Within r2SCAN shifted to the HSE06 gap, double perovskite NbLa$_2$LiO$_6$ is found to have a 589 nm refractive index for polarization 17° off the c-axis of 2.13, a n (E ∥ b, λ = 589 nm) of 2.15 and a 589 nm refractive index along an indicatrix axis inclined at 18° to a of 2.16.
Within r2SCAN shifted to the HSE06 gap, Mg$_3$P$_2$O$_8$-III is found to have a 589 nm refractive index along an indicatrix axis inclined at 55° to a of 1.60, a refractive index at 589 nm in a direction 12° from the b axis of 1.61 and a 589 nm refractive index for polarization 36° off the c-axis of 1.61.